First-principles data

Compound & Space group & Theory & Result \\
\hline
InPdZr & P$\bar{6}$2m, hexagonal & DFT-r2SCAN & shortest Pd–In bond length 2.70 Å; shortest Zr–Pd bond length 2.91 Å \\
TaEuNa$_{5}$P$_{4}$ & Cc, monoclinic & DFT-r2SCAN & shortest Ta–P bond length 2.37 Å; shortest Na–P bond length 2.85 Å; shortest Eu–P bond length 2.95 Å \\
AlHoTeO$_{6}$ & P$\bar{3}$1c, trigonal & DFT-r2SCAN & shortest Al–O bond length 1.91 Å; shortest Te–O bond length 1.92 Å; shortest Ho–O bond length 2.28 Å \\
AlZnCu$_{2}$Ca & Imm2, orthorhombic & DFT-r2SCAN & shortest Cu–Al bond length 2.43 Å; shortest Cu–Zn bond length 2.45 Å; shortest Ca–Cu bond length 3.07 Å \\
ZnTmCsSe$_{3}$ & Cmcm, orthorhombic & r2SCAN+rVV10 & shortest Zn–Se bond length 2.42 Å; shortest Tm–Se bond length 2.82 Å; shortest Cs–Se bond length 3.60 Å \\
Ag$_{2}$TlRbCl$_{6}$ & R3, rhombohedral & r2SCAN+rVV10 & shortest Tl–Cl bond length 2.63 Å; shortest Ag–Cl bond length 2.68 Å; shortest Rb–Cl bond length 3.14 Å \\
Ca3Bi2F & Pnma & r2SCAN+rVV10 & shortest Ca–F bond length 2.34 Å; shortest Ca–Bi bond length 3.14 Å \\
InAu$_{5}$Pd$_{4}$ & P$\bar{1}$, triclinic & DFT-r2SCAN & shortest Pd–In bond length 2.78 Å; shortest Pd–Au bond length 2.79 Å; Au–Au nearest-neighbor distance 2.82 Å \\
FeS$_{2}$O$_{8}$ & C2/m, monoclinic & r2SCAN+U+rVV10 & shortest S–O bond length 1.42 Å; shortest Fe–O bond length 1.92 Å \\
C$_{18}$H$_{20}$N$_{2}$NiO$_{4}$ & P$\bar{1}$, triclinic & r2SCAN+rVV10 & shortest H–O bond length 1.00 Å; shortest H–C bond length 1.08 Å; shortest N–C bond length 1.30 Å; shortest C–O bond length 1.32 Å; C–C nearest-neighbor distance 1.38 Å; shortest Ni–O bond length 1.82 Å \\
Al$_{2}$GaPd$_{8}$ & C2/m, monoclinic & DFT-r2SCAN & shortest Pd–Al bond length 2.47 Å; shortest Pd–Ga bond length 2.49 Å \\
PbS$_{2}$ & Pnnm, orthorhombic & r2SCAN+rVV10 & S–S nearest-neighbor distance 2.08 Å; shortest Pb–S bond length 2.95 Å \\